Compound  Symmetry  Case  Method  Remark  Result
tetragonal HfPtCu2  P4/mmm  -  DFT-r2SCAN  doubtful  mean magnitude of the group velocity on the Fermi surface 3.302 10⁵ m/s
hexagonal TaIrGe  P-6m2  -  DFT-r2SCAN  doubtful  mean magnitude of the group velocity on the Fermi surface 5.023 10⁵ m/s
rhombohedral Sc2TeS  R3m  under biaxial strain of +2% in the (11-20) plane  vdW-DF  -  mean magnitude of the group velocity on the Fermi surface 2.333 10⁵ m/s; total energy per atom referenced to zero strain 8.146 meV atom⁻¹; direction-averaged in-plane stress σ_ip (positive for tension) 2.828 GPa
monoclinic AlSbAs2  Cm  -  DFT-HSE06  doubtful  mean magnitude of the group velocity on the Fermi surface 11.73 10⁵ m/s
tetragonal TaPd2Zn  P4/mmm  -  OFR2  doubtful  mean magnitude of the group velocity on the Fermi surface 5.612 10⁵ m/s
rhombohedral Ba2CoGa  R3m  -  DFT-HSE06  doubtful  mean magnitude of the group velocity on the Fermi surface 2.568 10⁵ m/s
tetragonal Ga2Al  P4/mmm  -  DFT-HSE06  -  mean magnitude of the group velocity on the Fermi surface 12.13 10⁵ m/s
Ag2In  R3m  -  DFT-r2SCAN  doubtful  mean magnitude of the group velocity on the Fermi surface 10.29 10⁵ m/s
tetragonal Sc2RuPt  P4/mmm  -  vdW-DF3-opt1  doubtful  mean magnitude of the group velocity on the Fermi surface 5.028 10⁵ m/s
beta-WC  -  -  optB88-vdW  doubtful  mean magnitude of the group velocity on the Fermi surface 7.010 10⁵ m/s
KAs  Cmcm  -  DFT-HSE06  doubtful  mean magnitude of the group velocity on the Fermi surface 4.943 10⁵ m/s
tetragonal TiZn3  P4/mmm  -  r2SCAN+SOC  doubtful  mean magnitude of the group velocity on the Fermi surface 5.276 10⁵ m/s
tetragonal AuInSb2  P4mm  -  r2SCAN+D3(BJ)-ATM  doubtful  mean magnitude of the group velocity on the Fermi surface 9.278 10⁵ m/s
hcp Rh  -  8 GPa  DFT-HSE06  doubtful  mean magnitude of the group velocity on the Fermi surface 4.926 10⁵ m/s
orthorhombic La2CdSi  Pmmm  -  DFT-HSE06  doubtful  mean magnitude of the group velocity on the Fermi surface 3.697 10⁵ m/s
tetragonal AuB  P4/nmm  with the lattice vectors of IrB  HSEsol  doubtful  mean magnitude of the group velocity on the Fermi surface 7.737 10⁵ m/s